HSE06 on r2SCAN geometries predicts that an O atom (bonded to 2 In and 2 Ga; 3.41 Å from the defect) at an O vacancy holding one H (charge +1; as H on metal; the missing O was bonded to 2 In and 2 Ga; nearest metals In at 1.9 Å, Ga at 2.0 Å, In at 2.1 Å, Ga at 2.9 Å and Ga at 3.6 Å) in amorphous In-Ga oxide (In:Ga = 2:1) (remark: such values missed their lab check; a learned potential made the glass; includes a lasting rearrangement of the glass) has an oxygen-17 quadrupolar coupling C_Q of -3.23 MHz. optB88-vdW//rev-vdW-DF2 gives HCOOH* dissociating to COOH* + H* on Ru(10-15) at 2.4 Me-amd/nm² (1.69 nm² cell, Me-amd: N,N'-dimethylacetamidinate) (remark: the same calculation in rev-vdW-DF2 missed its lab check on clean surfaces' barriers; no saddle, as the path falls straight to the products) a barrier along the proposed path, relative to the adsorbed reactant of 0.15 eV and a peak energy of the proposed pathway relative to the adsorbed products at infinite separation of 1.11 eV. rev-vdW-DF2 gives the band of the antisymmetric C-H stretch of CH3 bonded to N (the 2nd highest in wavenumber of 3 such; 3 modes per cell) at the reacting site after the step Hf-O-H* + SiH(NMe2)3 → Hf-O-SiH(NMe2)2* + HNMe2 (earlier: HfCl4 binds at O-H and loses Cl as HCl, then H2O replaces the grafted group's Cl with OH, releasing HCl (three times)) on α-cristobalite SiO2(101) surface with 4.9 single silanol groups per nm² (in-plane cell area of 1.6 nm²) (remark: such values missed their lab check in r2SCAN+rVV10; the product may have lower forms) an intensity-weighted band centre (harmonic) of 2969 1/cm. r2SCAN+rVV10 on rev-vdW-DF2 geometries predicts that an ordered monolayer of the sulfonic acid C18H38O3S (R-SO3H → RSO3* + H*, R = octadecyl, H* on a surface anion) on bare rutile SnO2(110) (3.11 molecules per square nanometre, with 2 in the computational cell) (remark: this kind of calculation missed its lab check; sensitive to the slab's thickness; such changes were mostly too negative) has a coating-induced vacuum level shift without band bending of -1.29 eV. r²SCAN predicts that an O atom (bonded to 3 In and 1 Zn; 2.82 Å from the defect) at an O vacancy (charge 0; the missing O was bonded to 2 In, 1 Ga and 1 Zn; nearest metals In at 1.7 Å, Zn at 1.9 Å, Ga at 2.1 Å, In at 2.7 Å and Zn at 3.7 Å) in amorphous mixed oxide of indium, gallium and zinc in the atomic proportions 2:1:3 (remark: such values missed their lab check; a learned potential made the glass) has an oxygen-17 quadrupolar coupling C_Q of 4.88 MHz and an electric field gradient asymmetry parameter of 0.75. HSE06 predicts that the point defect Sc_Ge in rutile germanium dioxide (No. 136) (charge 0, spin 1/2, about Cs symmetry, nucleus: Ge with 6 O at 1.81 to 1.95 Å, 1.95 Å from the atom with the most spin) (remark: the isotropic part lacks core polarization) has a germanium-73 hyperfine tensor eigenvalue closest to zero of 6.58 MHz, an intermediate-magnitude principal value of the ⁷³Ge hyperfine tensor of 6.99 MHz and a principal component of A(⁷³Ge) with the largest absolute value of 7.47 MHz. r2SCAN ΔSCF predicts that the point defect Cl_P in zinc-blende gallium phosphide (charge 0, atom: Ga with 3 P at 2.37 to 2.65 Å, 1 Ga at 2.71 Å and 1 Cl at 2.90 Å, 2.9 Å from the defect) (remark: such values missed their lab check, which had only other elements; one k-point can split like atoms by about 0.3 eV) has a Ga 2p binding energy shift with respect to the pristine bulk of -0.34 eV, an initial-state Ga 2p binding-energy shift with respect to the pristine crystal of -0.24 eV and a screening contribution to the Ga 2p binding-energy shift with respect to the pristine crystal of -0.10 eV. r2SCAN+rVV10 on r2SCAN geometries gives an extra Ir atom in amorphous Al2SiO5 (charge +1, mean over cells) (remark: not checked against measurements; a learned potential made the glass; a saddle is unconfirmed) a barrier to diffuse 10 Å from its lowest-energy site of 2.54 eV. HSE06 predicts that interstitial Mn in zinc-blende SiGe (F-43m) (an ordered alloy, charge +2, spin 5/2, about Td symmetry, nucleus: Si with 4 Ge at 2.40 to 2.47 Å and 1 Mn at 2.51 Å, 2.51 Å from the atom with the most spin, mean of 4 alike) has a N↑ − N↓ in the atom's Voronoi cell of 0.040 electrons, a spin-up minus spin-down s occupation in the atom's PAW sphere of -0.002 electrons, a Np↑ − Np↓ in the atom's PAW sphere of 0.008 electrons and a d contribution to the site's PAW-sphere spin magnetisation of 0.004 electrons. HSE06 ΔSCF on r2SCAN geometries gives the O_C–S_C pair in 4H-silicon carbide (4H polytype, charge 0, on the C site with 4 Si at 1.89 Å and the C site with 4 Si at 1.88 to 1.90 Å, atom: S with 4 Si at 2.12 to 2.58 Å and 1 O at 2.44 Å, part of the defect) (remark: such values missed their lab check, which had only other elements) a S 2p core-level binding energy shift relative to substitutional S on the C site in charge state +2 of -1.64 eV. r2SCAN + transition-state theory with a kT/h prefactor predicts that dangling bond on a silicon atom with two nitrogen and one oxygen nearest neighbors, in the vicinity of the Si2N2O/Si(001) interface (3.4 Å into the amorphous Si2N2O from interface 2, total charge 0, reaction: Si• + HF → Si-F + H) (remark: one path at one site in one model; the released atom ends up bonded, not free; an end point may not be fully relaxed; more than one step, with one saddle converged; not checked against measurements) has a log10 of the ZPE-corrected reverse rate constant in s⁻¹ at 125 °C of -12.9 and a log10 of the ZPE-corrected reverse rate constant in s⁻¹ at 400 °C of -2.1. r2SCAN on r2SCAN+rVV10 geometries gives a Hf atom (bonded to 4 Br, and to 2 O of the surface) of intact adsorbed HfBr4 on hydroxylated m-ZrO2(-111) at a bridging OH coverage of 4.5 nm⁻² (0.75 nm⁻² coverage) (remark: a bond of the surface opens) a Hf Bader charge (ground state) of 2.40 e, a Hf Bader charge (core-hole state, incl. hole charge) of 2.36 e and a Bader electrons gained by the adsorbate upon core-hole creation (overestimates the charge transfer) of 0.34. PBEsol predicts that the band of the antisymmetric N-H stretch of NH2 bonded to Hf (the higher in wavenumber of 2 such; one mode per cell) at the reacting site before the step N-HfCl(NH2)2* + NH3 → N-Hf(NH2)3* + HCl (earlier: HfCl4 binds at N-H and loses Cl as HCl, then NH3 replaces the grafted group's Cl with NH2, releasing HCl (twice)) on β-Si3N4(0001) with 6.0 NH2 and 6.0 NH per nm² (1.5 nm² cell) (remark: such values missed their lab check in r2SCAN+rVV10) has a vibrational frequency in the harmonic approximation of 3499 1/cm. r2SCAN+rVV10 predicts that SiH2Cl2 adsorbed on AlN(10-10), with one NH2 on each top Al and one H on each top N (coverage 1.08 per nm², intact) (remark: partly dissociated, with a bond stretched by over 18%) has a surface deformation energy of 2.08 eV, a deformation energy of the adsorbate of 3.32 eV, an interaction energy between the distorted adsorbate and distorted surface of -6.43 eV, a ΔEc,nl on adsorption (nonlocal dispersion term) of -0.40 eV, a ΔZPE_ads of 0.08 eV and a highest adsorbate harmonic frequency of 2304 1/cm. PBEsol predicts that polar o-Hf0.5Zr0.5O2 co-doped on the cation sublattice with La (3.12%) and P (3.12%) (no applied stress, random alloy modelled by one Hf15Zr15LaPO64 SQS, single-domain, axis convention: 1 the longest axis, 3 parallel to P on the fluorite-referenced branch) (remark: not checked against measurements) has a C44 of 80 GPa, a C55 of 74 GPa and a C66 of 108 GPa. r2SCAN+rVV10 gives a surface Ta atom (bonded to 10 Ta, and to N of the adsorbate; 0.3 Å above the adsorbate-free surface's top heavy atom; one of 2 alike) beside reacted SiH(NMe2)3 (split into C6H18N3Si (on Ta) and H (on Ta)) on bare Ta(110) surface (0.81 nm⁻² coverage) (remark: other products may be lower) a length of the shortest tantalum–tantalum bond of 2.83 Å, a longest Ta–Ta bond length of 3.45 Å and a length of the Ta-N bond to the adsorbed species of 2.28 Å.